| compound | method | remark | result |
|---|---|---|---|
| hexagonal ZnO(0001)A/rhombohedral YOF(0001) junction | r²SCAN+rVV10 with HSE06 band edges | - | Ev(ZnO) - Ev(YOF) 0.824 eV; Ec(ZnO) - Ec(YOF) -3.31 eV |
| In2Se3-tet on HgI2 | r²SCAN+rVV10 | - | interlayer binding energy 9.12 meV/Å^2; vdW gap width 3.64 Å; interface dipole potential step -0.0177 eV |
| P63/mmc RhTe(10-10) on Pmc21 ScAlN2(110) [wurtzite (10-10)] | r²SCAN+rVV10 with HSE06 band edges | this method failed a lab check: a barrier's change between two metals on one substrate | n-SBH 2.46 eV; p-SBH 1.75 eV |
| P63/mmc MoS2(0001) on Cm ScAl3N4(010) [wurtzite (11-20)] | r²SCAN+rVV10 | - | work of separation (WoS) 0.444 J m⁻²; shortest nearest-neighbor distance across the interface 2.87 Å; interfacial dipole energy 0.262 eV |